## an O vacancy holding one H in amorphous InGaZnO4
DD-PBE0 results
remark: a learned potential made the glass; not checked against measurements; in r2SCAN it would probably ionise first at some sites
std. dev. over sites of the lowest single-hop barrier, H from metal to hydroxyl, charge +1: 0.28 eV
lowest single-hop barrier, standard deviation over sites (q = +1, H moves among the metals): 0.65 eV

## single H substituting for one O in amorphous In–Zn oxide of composition In:Zn = 1:1
HSE06 results
remark: a learned potential made the glass; not checked against measurements; in r2SCAN it would probably ionise first at some sites
std. dev. over sites of the lowest single-hop barrier, H from metal to hydroxyl, charge +1: 0.32 eV